C20H18 (space group #5) (at 4.5 GPa) was studied in HSE06+D3(BJ), where its theoretical smallest direct gap equals 3.948 eV.